Simulation summary

formula & system & theory & remark & result \\
\hline
Mo (110), bare & reaction Hacac → C5H7O2* + H* (by C-H scission; Hacac = acetylacetone (enol)), 1.12 nm² cell, gas at 10 Pa & transition-state theory on rev-vdW-DF2//r2SCAN+rVV10 & this method missed its lab check on sticking probabilities & activation energy for reaction out of the adsorbed state from the Arrhenius equation at 250 °C 0.10 eV; log10 of the forward rate constant from the adsorbed state (s⁻¹) at 250 °C 12.2; log10 of the backward rate constant (s⁻¹) at 250 °C 5.8; log10 of the probability of reaction per gas-surface collision at 250 °C 0.0 \\
Ru (0001), bare & reaction RuCp2 → C10H9Ru* + H* (by C-H scission; RuCp2 = bis(cyclopentadienyl)ruthenium), 1.01 nm² cell, gas at 10 Pa & transition-state theory on optB88-vdW//r2SCAN+rVV10 & r2SCAN+rVV10 missed its lab check on sticking probabilities; a higher saddle may lie on the way; crowded by its periodic images; the adsorbed molecule has a nearly broken bond & activation energy for reaction out of the adsorbed state from the Arrhenius equation at 250 °C 0.53 eV; log10 of the forward rate constant from the adsorbed state (s⁻¹) at 250 °C 7.4 \\
methylated amorphous SiO2 (a model of SiOCH), with 2.8 Si-CH3 and 1.4 OH per nm² & reaction O-H* + CoCp2 → O-Co(C5H5)* + CpH (CoCp2 = bis(cyclopentadienyl)cobalt) at a full inhibitor layer of bis(dimethylamino)dimethylsilane (bound by SiMe2(NMe2)2 + H* → SiC4H12N* + C2H7N; 0.7 per nm²), 1.45 nm² cell, gas at 10 Pa & transition-state theory on r2SCAN+rVV10 & not checked against measurements; from a constrained structure, not a true saddle; one patch of a glass that a learned potential made; the slab may have a lower form; with estimated vibrations & activation energy for reaction out of the adsorbed state from the Arrhenius equation at 250 °C 1.73 eV; log10 of the pre-exponential factor for the reaction from the adsorbed state in s⁻¹ at 250 °C 12.1; log10 of the forward rate constant from the adsorbed state (s⁻¹) at 250 °C -4.6; log10 of the backward rate constant (s⁻¹) at 250 °C 5.9; log10 of the probability of reaction per gas-surface collision at 250 °C -16.0 \\
amorphous HfO2 with 6.7 OH per nm² & reaction OH* + BuNH2 → C4H10N* + H2O (BuNH2 = butylamine), 1.19 nm² cell, gas at 10 Pa & transition-state theory on optB88-vdW//r2SCAN+rVV10 & r2SCAN+rVV10 missed its lab check on sticking probabilities; one patch of a glass that a learned potential made & activation energy for reaction out of the adsorbed state from the Arrhenius equation at 250 °C 1.16 eV; log10 of the forward rate constant from the adsorbed state (s⁻¹) at 250 °C 1.6; log10 of the backward rate constant (s⁻¹) at 250 °C 11.3; log10 of the probability of reaction per gas-surface collision at 250 °C -5.4 \\
amorphous Si3N4 with surface densities of 4.3 NH2 and 4.3 NH per nm² & reaction Mo(CO)6 → Mo(CO)5* + CO, 1.16 nm² cell, gas at 10 Pa & transition-state theory on r2SCAN+rVV10 & this method missed its lab check on sticking probabilities; its edge-sharing tetrahedra may be unusually reactive; one patch of a glass that a learned potential made; the slab has a lower form & activation energy for reaction out of the adsorbed state from the Arrhenius equation at 250 °C 1.08 eV; log10 of the pre-exponential factor for the reaction from the adsorbed state in s⁻¹ at 250 °C 12.6; log10 of the forward rate constant from the adsorbed state (s⁻¹) at 250 °C 2.2; log10 of the backward rate constant (s⁻¹) at 250 °C 3.4; log10 of the probability of reaction per gas-surface collision at 250 °C -10.3 \\
W (110), bare & reaction Zr(NMe2)4 → C8H23N4Zr* + H* (by C-H scission; Zr(NMe2)4 = tetrakis(dimethylamido)zirconium) at a full inhibitor layer of butanethiol (bound by BuSH → C4H9* + S* + ½ H2; 2.7 per nm²), less one molecule per cell,, 1.48 nm² cell, gas at 10 Pa & transition-state theory on r2SCAN+rVV10 & not checked against measurements; from a constrained structure, not a true saddle; its electronic state is in doubt; other bonds change too; the top may be a constrained point on the way into the layer; with estimated vibrations & activation energy for reaction out of the adsorbed state from the Arrhenius equation at 250 °C 0.00 eV; log10 of the pre-exponential factor for the reaction from the adsorbed state in s⁻¹ at 250 °C 8.0; log10 of the forward rate constant from the adsorbed state (s⁻¹) at 250 °C 8.0 \\
amorphous Ta2O5 with 4.7 OH per nm² & reaction [C4H9O3P]H* + HfCl4 → [C4H9O3P]HfCl3* + HCl at a full inhibitor layer of butylphosphonic acid (bound by BuPO3H2 + OH* → PC4H10O3* + H2O; 4.7 per nm²), less one molecule per cell,, 1.27 nm² cell, gas at 10 Pa & transition-state theory on ωB97M-V//r2SCAN+rVV10 & not checked against measurements; from a constrained structure, not a true saddle; one patch of a glass that a learned potential made; the products lie above the transition state; the reference layer relaxed to a lower form; the slab has a lower form; with estimated vibrations & activation energy for reaction out of the adsorbed state from the Arrhenius equation at 250 °C 0.71 eV; log10 of the forward rate constant from the adsorbed state (s⁻¹) at 250 °C 6.3; log10 of the probability of reaction per gas-surface collision at 250 °C 0.0 \\
bare TiN(100) & reaction Ru(EtCp)2 → C14H17Ru* + H* (by C-H scission, on the surface's metal atoms; Ru(EtCp)2 = bis(ethylcyclopentadienyl)ruthenium) at a full inhibitor layer of 1,3-dimethylimidazol-2-ylidene (bound by IMe → C5H7N2* + ½ H2; 3.4 per nm²), less one molecule per cell,, 1.78 nm² cell, gas at 10 Pa & transition-state theory on optB88-vdW//r2SCAN+rVV10 & not checked against measurements; a higher saddle may lie on the way; an unconfirmed saddle; with estimated vibrations & activation energy for reaction out of the adsorbed state from the Arrhenius equation at 250 °C 1.83 eV; log10 of the forward rate constant from the adsorbed state (s⁻¹) at 250 °C -4.1; log10 of the probability of reaction per gas-surface collision at 250 °C -12.3 \\
amorphous Al2O3 surface with an OH density of 7.2 nm⁻² & reaction [C4H10O3P]* + Mo(PhEt)2 → [C4H10O3P]Mo(PhEt)* + PhEt (Mo(PhEt)2 = bis(ethylbenzene)molybdenum) at a full inhibitor layer of butylphosphonic acid (bound by BuPO3H2 + OH* → PC4H10O3* + H2O; 5.4 per nm²), less one molecule per cell,, 1.11 nm² cell, gas at 10 Pa & transition-state theory on optB88-vdW//r2SCAN+rVV10 & not checked against measurements; crowded by its periodic images; from a constrained structure, not a true saddle; one patch of a glass that a learned potential made; the products lie above the transition state; the reference layer relaxed to a lower form; the slab has a lower form; with estimated vibrations & activation energy for reaction out of the adsorbed state from the Arrhenius equation at 250 °C 2.54 eV; log10 of the forward rate constant from the adsorbed state (s⁻¹) at 250 °C -12.3 \\